Simulation summary

Q: What does r²SCAN+rVV10 give for Cs2ScGaS4 [Fddd, #70]?
A: The 5p orbital population per Cs atom (occupied states) is 6.0, the cesium 5p band centre (filled states only, valence band top at zero) is -7.55 eV, the 3d orbital population per Sc atom (occupied states) is 1.7, the 4s orbital population per Ga atom (occupied states) is 0.9, the gallium 4s band centre (filled states only, valence band top at zero) is -7.24 eV and the 4p orbital population per Ga atom (occupied states) is 1.8.

Task: estimate the r2SCAN result for YbNi2Si2 [I4/mmm, #139].
Answer: 5d orbital population per Yb atom (occupied states) 2.2, centre of gravity of the occupied Yb 5d states with respect to the Fermi energy -4.09 eV, 4f orbital population per Yb atom (occupied states) 13.6, centre of gravity of the occupied Yb 4f states with respect to the Fermi energy -0.67 eV, 3d orbital population per Ni atom (occupied states) 8.9 and centre of gravity of the occupied Ni 3d states with respect to the Fermi energy -2.41 eV